| Formula | Space group | Theory | ρ_calc [g/cc] | Mean nearest-neighbour distance [angstrom] | Unit-cell parameter a [angstrom] | Unit-cell parameter b [angstrom] | c-axis length [angstrom] | Mean separation ⟨d⟩ between silicon and its 8 closest neighbors [angstrom] |
|---|---|---|---|---|---|---|---|---|
| CoNi4Si5 | Cmmm | DFT-PBEsol | 6.640 | 2.395 | 3.949 | 19.82 | 2.774 | 2.416 |